rhombohedral Pt$_3$NiAl$_4$ (R3, No. 146), neutral Ni vacancy defect, 32-atom cell, chemical potentials of the pure elements by BLYP (remark: doubtful: it includes the strain energy of another functional's geometry) → formation energy 0.67 eV
B20 NiSi (P2$_1$3, No. 198), neutral N interstitial defect, 32-atom simulation cell, Ni-rich chemical potentials by PET-OMat-S (machine-learned potential) → formation energy 1.20 eV
WAs2 (C2/m), neutral W vacancy, 36-atom cell, As-rich by MACE-MPA-0 (machine-learned potential) → formation energy 0.97 eV
hexagonal Zr$_5$Bi$_3$As (P6$_3$/mcm, No. 193), neutral Zr vacancy defect (8-fold site), 36-atom cell, chemical potentials of the pure elements by DFT-r2SCAN (remark: doubtful: it includes the strain energy of another functional's geometry) → formation energy 0.69 eV
α-cristobalite SiO$_2$, neutral O vacancy defect, 24-atom simulation cell, O-rich chemical potentials by DFT-PBE (remark: doubtful: it includes the strain energy of another functional's geometry) → formation energy 5.11 eV
Ti2AlC MAX phase (P63/mmc), neutral Al vacancy, 32-atom cell, from the pure elements by AM05 (remark: doubtful: it includes the strain energy of another functional's geometry) → formation energy 3.10 eV
rhombohedral PbSiGe$_2$ (R3m, No. 160), neutral native Ge interstitial, 28-atom cell, chemical potentials of the pure elements by DFT (LDA) (remark: doubtful: it includes the strain energy of another functional's geometry) → formation energy 1.51 eV
tetragonal BaYCu$_2$O$_5$ (P4/mmm, No. 123), neutral Cu vacancy defect, 36-atom cell, chemical potentials of the pure elements by SevenNet-0 (machine-learned potential) → formation energy 1.83 eV
tetragonal LaNi$_2$Ge$_2$ (I4/mmm, No. 139), neutral La vacancy defect, 25-atom cell, chemical potentials of the pure elements by DFT-r2SCAN (remark: doubtful: it includes the strain energy of another functional's geometry) → formation energy 4.50 eV
hexagonal WMoSe$_4$ (P-6m2, No. 187), neutral Mo vacancy defect, referenced to the elemental phases, 24 atoms per supercell, biaxial ε$_∥$ = -1.6% in (0001) by MACE-MPA-0+D3(BJ) (machine-learned potential) → formation energy 3.79 eV
orthorhombic ZrRuO$_4$ (Cmmm, No. 65), neutral Ru vacancy defect, 24-atom cell, chemical potentials of the pure elements by DFT-PBEsol (remark: doubtful: it includes the strain energy of another functional's geometry) → formation energy 4.01 eV
monoclinic GeSi$_2$N$_4$ (Cc, No. 9), neutral antisite Ge on the Si sublattice (site 1 of 2), 28-atom cell, chemical potentials of the pure elements by DFT-PBE → formation energy 2.28 eV
tetragonal ZrSiS (P4/nmm, No. 129), neutral native S interstitial, 24-atom cell, chemical potentials of the pure elements by DFT-PBEsol → formation energy 4.66 eV
hexagonal Ta$_2$NbN$_3$ (P-6, No. 174), neutral Nb vacancy defect, 36-atom cell, chemical potentials of the pure elements by DFT-PBE (remark: doubtful: it includes the strain energy of another functional's geometry) → formation energy 3.69 eV
orthorhombic WCr$_3$O$_8$ (Cmmm, No. 65), neutral Li interstitial defect, 24-atom cell, chemical potentials of the pure elements by DFT-PBEsol → formation energy -1.52 eV
HfSTe, neutral S vacancy in a sheet, 36-atom cell, from the pure elements by PET-MAD-S 1.6 (machine-learned potential) → formation energy 3.97 eV
monoclinic InAu$_7$O$_4$ (C2/m, No. 12), neutral H interstitial defect, 36-atom cell, chemical potentials of the pure elements by DFT-PBE → formation energy 0.70 eV
rhombohedral Sc$_3$In$_2$N$_5$ (R-3m, No. 166), neutral antisite Sc on the In sublattice, 30-atom cell, chemical potentials of the pure elements by MACE-MPA-0+D3(BJ) (machine-learned potential) → formation energy -4.76 eV
Al2Rh (P4/mmm), neutral Rh interstitial, 24-atom cell, Al-rich by MS2 (remark: doubtful: it includes the strain energy of another functional's geometry) → formation energy -0.35 eV
trigonal ScInN$_2$ (P-3m1, No. 164), neutral N vacancy defect (next to 6 Sc), 36-atom cell, chemical potentials of the pure elements by DFT (LDA) (remark: doubtful: it includes the strain energy of another functional's geometry) → formation energy 4.10 eV
FePt2Ni (P4/mmm), neutral Pt-on-Fe antisite, 32-atom cell, from the pure elements by DFT-r2SCAN (remark: doubtful: it includes the strain energy of another functional's geometry) → formation energy 1.09 eV
wurtzite AlAs (P6$_3$mc, No. 186), neutral As vacancy defect, 48-atom simulation cell, As-rich chemical potentials by PET-OMat-S (machine-learned potential) → formation energy 3.72 eV
KCrS2 (R-3m), neutral Cr vacancy, 28-atom cell, from the pure elements by optB88-vdW (remark: doubtful: it includes the strain energy of another functional's geometry) → formation energy 4.00 eV
rhombohedral LaScH$_4$ (R-3m, No. 166), neutral H vacancy defect (4-fold site), 24-atom cell, chemical potentials of the pure elements by DFT-PBE → formation energy 1.24 eV